Simulation summary

r2SCAN on HSE06 geometries gives technetium on the zirconium site (Tc$_\text{Zr}$) in monoclinic zirconia (charge state 0, total spin 3/2, approximate point group C1) a total spin-up minus spin-down population of the O atoms of 0.55 electrons, a total spin-up minus spin-down population of the Tc atoms of 2.38 electrons and a total spin-up minus spin-down population of the Zr atoms of 0.07 electrons.